Simulation summary

Te4O9 in R-3 by r2SCAN+rVV10 -> rigidity modulus 30 GPa, elastic modulus 76 GPa
ScMn6Ga2Ge4 in P-6m2 by r2SCAN -> rigidity modulus 76 GPa, elastic modulus 179 GPa
Ti5Rh6In in No. 10 by r2SCAN+rVV10 -> rigidity modulus 74 GPa, elastic modulus 199 GPa
TaRh in No. 51 by r2SCAN -> rigidity modulus 73 GPa, elastic modulus 200 GPa
ZnTi3N2 in No. 194 by PBEsol -> rigidity modulus 117 GPa, elastic modulus 288 GPa
Cu2ZnSnS4 in Pmn21 by r2SCAN -> rigidity modulus 32 GPa, elastic modulus 84 GPa
Sc4TiN5 in I4/mmm by r2SCAN -> rigidity modulus 178 GPa, elastic modulus 422 GPa
CuIn3Se5 in P1 by r2SCAN+rVV10 -> rigidity modulus 19 GPa, elastic modulus 48 GPa
Ba3SiS5 in No. 62 by r2SCAN+rVV10 -> rigidity modulus 25 GPa, elastic modulus 63 GPa
Ti3Co20B6 in Fm-3m by r2SCAN -> rigidity modulus 121 GPa, elastic modulus 310 GPa
Mg4TeSe3 in No. 215 by r2SCAN+rVV10 -> rigidity modulus 16 GPa, elastic modulus 43 GPa
La4AuBr5 in No. 12 by r2SCAN+rVV10 -> rigidity modulus 12 GPa, elastic modulus 30 GPa
VSe2I2 in No. 12 by r2SCAN -> rigidity modulus 8 GPa, elastic modulus 20 GPa
LaBiTe in No. 129 by r2SCAN -> rigidity modulus 31 GPa, elastic modulus 78 GPa
Hf2Hg in No. 139 by r2SCAN+rVV10 -> rigidity modulus 57 GPa, elastic modulus 150 GPa
Ag8Cd3ZnSi4Te8Se8 in C2 by r2SCAN+rVV10 -> rigidity modulus 14 GPa, elastic modulus 38 GPa
Sr7CaMn4Fe4O24 in No. 160 by r2SCAN -> rigidity modulus 105 GPa, elastic modulus 264 GPa
LaPd in No. 63 by r2SCAN -> rigidity modulus 18 GPa, elastic modulus 50 GPa
GdTl2 in No. 65 by r2SCAN -> rigidity modulus 28 GPa, elastic modulus 71 GPa
Ir2ZnB2 in No. 139 by r2SCAN -> rigidity modulus 122 GPa, elastic modulus 314 GPa
La8Zn7GeC8 in No. 8 by r2SCAN -> rigidity modulus 27 GPa, elastic modulus 71 GPa
K2Si in No. 166 by r2SCAN+rVV10 -> rigidity modulus 7 GPa, elastic modulus 18 GPa
K24Ag7RhF48 in No. 2 by r2SCAN -> rigidity modulus 15 GPa, elastic modulus 40 GPa
LaNiB3O7 in No. 67 by r2SCAN -> rigidity modulus 123 GPa, elastic modulus 308 GPa
Zn2GeSiAs4 in I-4 by r2SCAN+rVV10 -> rigidity modulus 46 GPa, elastic modulus 115 GPa
LiMn(CO3)2 in P-1 by r2SCAN+rVV10 -> rigidity modulus 50 GPa, elastic modulus 125 GPa
SrLaMnTaO6 in No. 4 by r2SCAN -> rigidity modulus 65 GPa, elastic modulus 169 GPa
HfSn2O6 in Pnnm by PBEsol -> rigidity modulus 93 GPa, elastic modulus 242 GPa
LiEu3O4 in No. 62 by r2SCAN -> rigidity modulus 57 GPa, elastic modulus 144 GPa
Ba15FeP48 in No. 1 by r2SCAN+rVV10 -> rigidity modulus 25 GPa, elastic modulus 63 GPa
Mn3Fe13 in No. 38 by r2SCAN -> rigidity modulus 64 GPa, elastic modulus 165 GPa
rubidium tetrafluorobromate in No. 140 by r2SCAN+U -> rigidity modulus 6 GPa, elastic modulus 15 GPa